First-principles data

1. Zr$_5$ZnSn$_3$ in P6$_3$/mcm, hexagonal, r2SCAN-relaxed structure: HSE06 + Boltzmann transport with a constant mean free path (remark: the same calculation in r2SCAN missed its lab check; so anisotropic that a polycrystal's value can lie far from the mean) ordinary Hall coefficient R$_0$ at 295 K in a weak field parallel to a (negative for electron-like carriers) -3.56 ×10⁻¹⁰ m³/C, low-field ordinary Hall coefficient R$_H$ at 295 K for B ∥ c 11.3 ×10⁻¹⁰ m³/C, ordinary R$_H$ at 295 K (low-field limit, directional average, negative if electron-like) 1.40 ×10⁻¹⁰ m³/C
2. Li$_2$AuSn in F$\bar{4}$3m, cubic, r2SCAN-relaxed structure: HSE06 + Boltzmann transport with a constant mean free path (remark: the same calculation in r2SCAN missed its lab check) ordinary Hall coefficient R$_0$ in the weak-field limit at 295 K (negative for electron-like carriers) 2.31 ×10⁻¹⁰ m³/C
3. YGaI in P$\bar{3}$m1, trigonal, r2SCAN-relaxed structure: HSE06 + Boltzmann transport with a constant relaxation time (remark: the same calculation in r2SCAN missed its lab check on Hall coefficients for a constant mean free path; without dispersion, so weakly bound layers or chains may lie too far apart; its Fermi surface is small, so slight doping could change this greatly; so anisotropic that a polycrystal's value can lie far from the mean) ordinary Hall coefficient R$_0$ at 295 K in a weak field parallel to a (negative for electron-like carriers) 89.2 ×10⁻¹⁰ m³/C, low-field ordinary Hall coefficient R$_H$ at 295 K for B ∥ c -93.9 ×10⁻¹⁰ m³/C, ordinary R$_H$ at 295 K (low-field limit, directional average, negative if electron-like) 28.2 ×10⁻¹⁰ m³/C
4. CaRu2P2 in I4/mmm, r2SCAN structure: r2SCAN + Boltzmann transport with a constant relaxation time (remark: this method missed its lab check on Hall coefficients for a constant mean free path) ordinary Hall coefficient R$_0$ at 295 K in a weak field parallel to a (negative for electron-like carriers) 3.33 ×10⁻¹⁰ m³/C, low-field ordinary Hall coefficient R$_H$ at 295 K for B ∥ c -1.58 ×10⁻¹⁰ m³/C, ordinary R$_H$ at 295 K (low-field limit, directional average, negative if electron-like) 1.69 ×10⁻¹⁰ m³/C
5. 1T-PdTe$_2$: r2SCAN + Boltzmann transport with electron-phonon scattering (remark: this method missed its lab check on Hall coefficients for a constant mean free path; without dispersion, so weakly bound layers or chains may lie too far apart) ordinary Hall coefficient R$_0$ at 295 K in a weak field parallel to a (negative for electron-like carriers) -2.73 ×10⁻¹⁰ m³/C, low-field ordinary Hall coefficient R$_H$ at 295 K for B ∥ c -2.94 ×10⁻¹⁰ m³/C, ordinary R$_H$ at 295 K (low-field limit, directional average, negative if electron-like) -2.80 ×10⁻¹⁰ m³/C, phonon-limited Hall mobility at 295 K from direction-averaged transport coefficients 12 cm²/Vs
6. SrHg$_2$ in Imma, orthorhombic, crystal structure from r²SCAN, cell edges a, b, c in order of increasing length: HSE06 + Boltzmann transport with a constant mean free path (remark: the same calculation in r2SCAN missed its lab check; a component's sign depends on the scattering that is assumed) ordinary Hall coefficient R$_0$ at 295 K in a weak field parallel to a (negative for electron-like carriers) 0.232 ×10⁻¹⁰ m³/C, ordinary R$_H$ (B ∥ b, B → 0, 295 K) 9.09 ×10⁻¹⁰ m³/C, low-field ordinary Hall coefficient R$_H$ at 295 K for B ∥ c -0.117 ×10⁻¹⁰ m³/C, ordinary R$_H$ at 295 K (low-field limit, directional average, negative if electron-like) 3.07 ×10⁻¹⁰ m³/C
7. YNi$_2$B$_2$ in C2/c, monoclinic, r2SCAN-relaxed structure, b < c < a: PBEsol + Boltzmann transport with a constant relaxation time (remark: the same calculation in r2SCAN missed its lab check on Hall coefficients for a constant mean free path; so anisotropic that a polycrystal's value can lie far from the mean) ordinary R$_H$ at 295 K (low-field limit, directional average, negative if electron-like) 1.01 ×10⁻¹⁰ m³/C
8. YZn$_5$ in P6/mmm, hexagonal, r2SCAN-relaxed structure: PBEsol + Boltzmann transport with a constant mean free path (remark: the same calculation in r2SCAN missed its lab check) ordinary Hall coefficient R$_0$ at 295 K in a weak field parallel to a (negative for electron-like carriers) 2.01 ×10⁻¹⁰ m³/C, low-field ordinary Hall coefficient R$_H$ at 295 K for B ∥ c 2.49 ×10⁻¹⁰ m³/C, ordinary R$_H$ at 295 K (low-field limit, directional average, negative if electron-like) 2.17 ×10⁻¹⁰ m³/C